DFT results

Q: What does PET-OMAD-S (machine-learned potential) give for monoclinic HfZrN₂ [C2/m]?
A: The G_Hill is 117.7 GPa, the E_VRH is 302.4 GPa, the Poisson's ratio ν_H in the Hill approximation is 0.285, the polycrystalline P-wave velocity is 6.171 km/s, the S-wave velocity of the polycrystalline material is 3.385 km/s and the Θ_D (elastic) is 490.3 K.